First-principles data

[DFT-r2SCAN] amorphous indium gallium zinc oxide with an atomic ratio of In:Ga:Zn = 1:4:1, Ga atom (bonded to 4 O; 3.37 Å from the defect) at an O vacancy holding one H (charge -1; as H on metal; the missing O was bonded to 3 Ga; nearest metals Ga at 1.5 Å, Ga at 1.6 Å, Ga at 2.1 Å, Ga at 2.7 Å and Ga at 3.4 Å) (remark: not checked against measurements; a learned potential made the glass; metals trap two of the electrons, and in HSE06 such forms are almost never as stable as charge +1; without the cell's charged background, about 0.2 eV higher per unit of positive charge; with the core hole its sign may differ): initial-state ΔBE(Ga 1s) vs. the Ga mean in the defect-free film = 0.00 eV, Ga 1s binding energy shift without final-state effects, relative to the same atom in the absence of the defect = -0.52 eV
[RPBE] CoSi₂ [#225], cubic fluorite phase, isotropic in-plane tensile strain in (100), stress-free along the normal: average in-plane true stress at 0.8% biaxial strain = 1.53 GPa, average in-plane true stress at 2% biaxial strain = 3.88 GPa, average in-plane true stress at 4% biaxial strain = 7.85 GPa, average in-plane true stress at 6% biaxial strain = 11.7 GPa, average in-plane true stress at 8% biaxial strain = 15.2 GPa, average in-plane true stress at 10% biaxial strain = 18.3 GPa
[r2SCAN ΔSCF] a-InGaZnO₄ (low density, 5.53 g/cc), Ga atom (neighbours O at 1.80, 1.84 and 1.87 Å; H at 1.72 Å; nearest metal In at 3.15 Å; 1.72 Å from the defect) at an O vacancy holding one H (charge -1; as H on metal; the missing O was bonded to 2 In, 1 Ga and 1 Zn; nearest metals Zn at 1.9 Å, Ga at 2.0 Å, In at 2.6 Å, In at 2.8 Å and Ga at 3.2 Å) (remark: not checked against measurements; a learned potential made the glass; metals trap two of the electrons, and in HSE06 such forms are almost never as stable as charge +1; without the cell's charged background, about 0.2 eV higher per unit of positive charge): Ga 2p core-level binding energy shift relative to the Ga average in the defect-free film = 0.26 eV
[DFT-HSE06] nitrogen substituting for oxygen in amorphous gallium zinc oxide with Ga:Zn = 2:1, at an O site with original Ga–O bond lengths of 1.89, 1.93 and 1.96 Å, EF at the CBM, referenced to ½N₂ and ½O₂ (remark: a learned potential made the glass; not checked against measurements, and a related check on crystals missed; one site in one model; includes a lasting rearrangement of the glass): defect formation energy, q = +1 = 5.94 eV, defect formation energy, q = -1 = 2.97 eV
[binary-encounter-Bethe (BEB) theory on Hartree-Fock orbitals with an ωB97M-V threshold] gaseous SnMe3Et, name: ethyltrimethyltin (remark: not checked against measurements): electron-impact total ionization cross section (TICS) at 70 eV = 18.6 Å², electron-impact total ionization cross section (TICS) at 100 eV = 17.8 Å², electron-impact total ionization cross section (TICS) at 200 eV = 13.8 Å², electron-impact total ionization cross section (TICS) at 500 eV = 7.90 Å², electron-impact total ionization cross section (TICS) at 1000 eV = 4.74 Å²
[transition-state theory on HSE06-D3(BJ)//r2SCAN+rVV10] Cu₂O(100) with 5.6 bridging OH/nm² (model of native copper oxide), reaction O-H* + Ti(NMe2)4 → O-Ti(NMe2)3* + HNMe2 (Ti(NMe2)4 = tetrakis(dimethylamido)titanium), in-plane cell area 1.43 nm², pressure of the gas 10 Pa (remark: r2SCAN+rVV10 missed its lab check on sticking probabilities): kB T² d ln k/dT for the reaction from the adsorbed state at 250 °C = 0.21 eV, log10 k_fwd (k_fwd in s⁻¹, adsorbed reactant) at 250 °C = 8.6, log10 of the back-reaction rate constant in s⁻¹ at 250 °C = 8.0, decadic logarithm of the reaction probability per incident molecule at 250 °C = -0.1
[r2SCAN+rVV10] NiSi(010) (Pnma, b < a and b < c) with 0.9 I atoms per nm² adsorbed on the clean surface, reaction HI(g) → I(surface) + 1/2 H2(g), 1.13 nm^2 surface supercell (remark: not checked against measurements; the starting surface has a lower form): cumulative average reaction energy up to this coverage, starting from zero = -1.77 eV
[HSE06 on r2SCAN+rVV10 geometries] Ba-doped polar orthorhombic HfO₂ (Pca2₁) with Ba on 3.12% of cation sites and charge-compensating vacancies on 1.56% of O sites, uniform switching through the tetragonal structure, (001) film, ε_biax = -3%, one quasirandom Hf₃₁BaO₆₃ cell (remark: not checked against measurements): ferroelectric switching barrier = 98.8 meV per formula unit